transition-state theory on optB88-vdW//r²SCAN+rVV10 gives SnCl4 adsorbed on methylated amorphous SiO2 (a model of SiOCH), with 2.8 Si-CH3 and 1.4 OH per nm² (1.45 nm² cell) (remark: not checked against measurements; one patch of a glass that a learned potential made; the slab may have a lower form) an Arrhenius parameter Ea of molecular desorption at 250 °C of 0.54 eV, a log10(k_des/s⁻¹) for molecular desorption at 150 °C of 10.3, a log10(k_des/s⁻¹) for molecular desorption at 250 °C of 11.6, a log10(k_des/s⁻¹) for molecular desorption at 350 °C of 12.4 and a log10(k_des/s⁻¹) for molecular desorption at 450 °C of 13.0.